DFT results

| formula | case | method | remark | result |
|---|---|---|---|---|
| amorphous 4:1:1 indium-gallium-zinc oxide | Zn atom (bonded to 4 O; 3.70 Å from the defect) at an O vacancy (charge +2; the missing O was bonded to 1 In, 1 Ga and 2 Zn; nearest metals In at 2.3 Å, Zn at 2.4 Å, Zn at 2.5 Å, Ga at 3.1 Å and Zn at 3.2 Å) | HSE06 on r2SCAN geometries | such values missed their lab check; a learned potential made the glass; includes a lasting rearrangement of the glass | ⁶⁷Zn quadrupolar coupling constant C_Q 9.3 MHz |
| amorphous Ga-Zn-O with Ga:Zn = 1:5 | Zn atom (bonded to 4 O; 3.26 Å from the defect) at an O vacancy holding two H (charge +2; as one H on metal and a hydroxyl; the missing O was bonded to 2 Ga and 1 Zn; nearest metals Ga at 1.4 Å, Zn at 1.9 Å, Ga at 2.3 Å, Zn at 3.6 Å and Zn at 3.6 Å) | HSE06 on r2SCAN geometries | such values missed their lab check; a learned potential made the glass; includes a lasting rearrangement of the glass | ⁶⁷Zn quadrupolar coupling constant C_Q 23.9 MHz |
| amorphous In-Zn-O with In:Zn = 1:2 | Zn atom (bonded to 4 O at 1.85 to 2.05 Å), defect-free quenched configuration #2 | r²SCAN | such values missed their lab check; a learned potential made the glass | ⁶⁷Zn quadrupolar coupling constant C_Q -28.9 MHz; quadrupole asymmetry parameter η 0.79 |
| amorphous In-Zn-O with In:Zn = 1:1 | Zn atom (bonded to 4 O at 1.87 to 2.34 Å), defect-free quenched configuration #1 | HSE06 on r2SCAN geometries | such values missed their lab check; a learned potential made the glass | ⁶⁷Zn quadrupolar coupling constant C_Q 48.1 MHz |